{"formula": "clean Ru(0001)", "case": "C atom (bonded to 3 H and C; one of 4 alike) of intact adsorbed Hf(NEtMe)4, at a coverage of 0.63/nm²", "xc": "r2SCAN+rVV10", "shortest C–H bond length [Å]": 1.09, "maximum C–H bond length [Å]": 1.10, "bond length d(C-C) [Å]": 1.50, "height z (z = 0 at the top heavy atom of the adsorbate-free surface) [Å]": 3.2}
{"formula": "clean RuAl(110)", "case": "C atom (bonded to 2 H and O, and to 2 Ru of the surface) of intact adsorbed HCHO, at a coverage of 1.00/nm²", "xc": "r2SCAN+rVV10", "shortest C–H bond length [Å]": 1.09, "maximum C–H bond length [Å]": 1.23, "r(C-O) [Å]": 1.37, "d_min(C_ads–Ru_surf) [Å]": 2.14, "length of the longest bond from carbon to surface ruthenium [Å]": 2.15, "height z (z = 0 at the top heavy atom of the adsorbate-free surface) [Å]": 1.7}
{"formula": "a-InGaZnO4 with OH coverage of 6.9 nm⁻²", "case": "C atom (in C10H14InO4; bonded to 3 H and C; one of 4 alike) of the adsorbed product of the step O-H* + In(acac)3 → O-In(acac)2* + Hacac, at a coverage of 0.86/nm²", "xc": "r2SCAN+rVV10", "remark": "one small patch, and a learned potential made the glass; the surface is metastable, as it has a lower form; the product may have lower forms", "shortest C–H bond length [Å]": 1.09, "maximum C–H bond length [Å]": 1.10, "bond length d(C-C) [Å]": 1.50, "height z (z = 0 at the top heavy atom of the adsorbate-free surface) [Å]": 2.4}
{"formula": "clean monoclinic HfO2(001) surface", "case": "C atom (in C2H5O; bonded to 3 H and C) of reacted EtOH (split into C2H5O (on Hf) and H (on O)), at a coverage of 0.95/nm²", "xc": "r2SCAN+rVV10", "remark": "the surface is metastable, as it has a lower form; other products may be lower", "shortest C–H bond length [Å]": 1.09, "maximum C–H bond length [Å]": 1.10, "bond length d(C-C) [Å]": 1.51, "height z (z = 0 at the top heavy atom of the adsorbate-free surface) [Å]": 2.3}